Calculated properties

the study of doping limits (r2SCAN, against HSE06's band edges) run on chalcopyrite ZnSiAs2 finished: n-type pinning energy below the CBM = 0.445 eV, p-type doping limit above the VBM = -0.37 eV
the study of doping limits (r2SCAN+rVV10, against HSE06's band edges) run on stannite Cu2CdGeS4 finished: n-type pinning energy below the CBM = 0.61 eV, p-type doping limit above the VBM = 0.13 eV, lower of the n-type and p-type doping limits = 0.13 eV